[r²SCAN] Ir4Zn3In3 [P2/m]: calculated energy gap = 0.0 eV
[PBE0-1/3] orthorhombic LiGeNO [No. 59], at the lattice parameters of LiSnNO: calculated energy gap = 3.2 eV
[HSE06+D3(BJ)] Na2Sc2SbCl5 [I4/mmm], at 1 GPa: calculated energy gap = 0.4 eV
[HSE06] cubic zirconium indium nitride Zr3InN [No. 221], -3% strain along the [001] axis, no transverse cell relaxation: calculated energy gap = 0.0 eV
[WC] altaite (lead monotelluride): calculated energy gap = 0.7 eV [lab value: band gap = 0.3 eV (rock-salt)]
[revM06] monoclinic barium strontium thallium telluride BaSrTl4Te4 [No. 10]: calculated energy gap = 2.8 eV
[PBEsol] orthorhombic yttrium niobium oxide Y3NbO7 [No. 63], under biaxial strain of +2.4% in the (001) plane: calculated energy gap = 2.9 eV
[r²SCAN+D3(BJ)] ZrTaSn2S8 [P2/m], +1.2% biaxial strain in the (100) plane: calculated energy gap = 0.0 eV
[HISS] orthorhombic tantalum digermanide [No. 62], uniaxial strain ε = +1% along [100]: calculated energy gap = 0.0 eV [lab value: unstrained TaGe2 (phase not stated): band gap = 0 eV (metallic, no gap)]
[DD-r²SCANH] orthorhombic Freon 13 [No. 36], pressure: 3 GPa: calculated energy gap = 11.9 eV
[BEEF-vdW] VNi2Ga [P21/m]: calculated energy gap = 0.0 eV
[HSE06+D3(BJ)] monoclinic VMo3S7Te [No. 6]: calculated energy gap = 0.0 eV